Compound & Case & Theory & Remark & Zn 2p3/2 relative binding energy (substrate line set to zero) [eV] & Zn 2p3/2 core-level shift excluding final-state screening, relative to the same line of the substrate [eV] \\
\hline
hydroxyl-covered wurtzite-type ZnO(0001) bearing 5.6 bridge-bonded OH groups per square nanometer & surface Zn atom (bonded to 3 O, and to O of the adsorbate; 1.4 Å below the adsorbate-free surface's top heavy atom; one of 2 alike) beside the adsorbed product of the step OH* + HCOOH → O2CH* + H2O, coverage 0.92 per nm² & r²SCAN ΔSCF on r²SCAN+rVV10 geometries & the slab has an unscreened polarization field; the slab's own field lowers the top's lines by roughly 0.2 eV against the substrate's; the product may have lower forms & 0.19 & 0.01 \\